First-principles data

non-crystalline InGaZnO4, O atom (of a hydroxyl; neighbours Zn at 2.02 Å (which has 5 O), Zn at 2.14 Å (4 O), In at 2.40 Å (6 O); H at 0.989 Å; 0.99 Å from the defect) at interstitial H (charge -1; as a hydroxyl; nearest metals Zn at 2.4 Å, Zn at 2.4 Å, Zn at 2.5 Å, In at 2.7 Å and Ga at 2.8 Å) by HSE06 on r2SCAN geometries (remark: such values missed their lab check; a learned potential made the glass; metals trap two of the electrons, and in HSE06 such forms are almost never as stable as charge +1; includes a lasting rearrangement of the glass) => ¹⁷O quadrupolar coupling constant C_Q -4.25 MHz, asymmetry parameter of the nuclear quadrupole interaction 0.21